Calculated properties

DFT-PBE run on SnGe3 in P-4m2, -1% biaxial strain in the (110) plane finished: electronic DOS in a window of about ±0.2 eV centered on the Fermi energy = 0.059 states/eV per atom, ΔE vs. the undeformed cell = 1.529 meV/atom, average in-plane stress (tensile positive) = -0.932 GPa
DFT-PBE run on ZrWCB in No. 160, +2.25% shear deformation between [0001] and [1-100] finished: electronic DOS in a window of about ±0.2 eV centered on the Fermi energy = 0.403 states/eV per atom, ⟨v_F⟩ = 4.476 10⁵ m/s, ΔE vs. the undeformed cell = 3.903 meV/atom, τ_shear = 4.599 GPa
revTPSS run on lutetium hexaboride (LuB6) in No. 221 finished: electronic DOS in a window of about ±0.2 eV centered on the Fermi energy = 0.112 states/eV per atom
DFT (LDA) run on HfNbO4 in No. 115, +2% (001) biaxial strain (remark: doubtful: the average over energy may be far from the value at the Fermi level itself, and can even change the other way) finished: electronic DOS in a window of about ±0.2 eV centered on the Fermi energy = 0.652 states/eV per atom